DFT results

formula & space group & theory & remark & me* [m_e] \\
\hline
ordered Ga0.4Al0.6P0.6Sb0.4 & Imm2, #44 & PBEsol & doubtful & 0.37 \\
calcium tin telluride (CaSnTe2) & P4/mmm, #123 & PBEsol & - & 0.10 \\
ordered Sc0.5In0.5N & R3m, #160 & r2SCAN & - & 0.22 \\
KAuICl & R3m & WC & - & 0.60 \\
ordered Sc0.25In0.25Al0.5N & P2/m, #10 & MS2 & doubtful & 0.57 \\
ordered Ba0.5Sr0.5W0.5Mo0.5O4 & I-4, #82 & r2SCAN & doubtful & 2.77 \\
barium aluminum niobate & P4/mmm, #123 & r2SCAN+rVV10 & doubtful & 0.44 \\
TlIn4I4Br & Immm, #71 & r2SCAN & doubtful & 0.29 \\
beryllium lithium chloride (BeLi2Cl4) & I-42m, #121 & TM & - & 0.51 \\
KAgTe & P63/mmc & PBEsol & - & 0.06 \\
rubidium copper chloride (RbCuCl2) & P4/nmm, #129 & PBEsol & - & 0.32 \\
Ti4Ni4In2BiSb & I-4, #82 & r2SCAN+rVV10 & doubtful & 0.77 \\
scandium indium sulfide (ScInS2) & R3m, #160 & TASK & - & 0.38 \\
ordered Cs0.5Rb0.5GaO2 & I-4, #82 & AM05 & - & 0.35 \\
Fr2K2OI2 & I4/mmm, #139 & HSE06 & - & 0.32 \\
BaSr5SSe3Te2 & Cm, #8 & vdW-DF-C09 & doubtful & 0.36 \\
Cs2SeCl4Br2 & I4/mmm & WC & - & 0.48 \\
InGa4P5 & R3m & HSEsol & - & 0.32 \\
BTeF & P3m1, #156 & SOGGA & doubtful & 0.36 \\
magnesium gallium selenide & I-42m, #121 & HLE16 & - & 0.26 \\
Sn2TiS2Se4 & P-3m1, #164 & MS0 & - & 0.67 \\
strontium bismuth niobium oxide (Sr2BiNbO6) & R-3, #148 & LDA & - & 0.49 \\
ordered GaP0.2As0.8 & I-4, #82 & MGGAC & doubtful & 0.32 \\
strontium nitride fluoride & Fd-3m, #227 & HSE06 & - & 0.37 \\